Computed values

TiSi3C4 in #25 / DFT (PBEsol) / static εr: 15.0
Ag2TaAsO6 in P-1 / r2SCAN meta-GGA / static εr: 12.9
CuMgZnAlS4 in #82 / DFT (PBEsol) / static εr: 8.3
barium rhenium hydride (Ba2ReH7) in #8 / r2SCAN meta-GGA / static εr: 11.1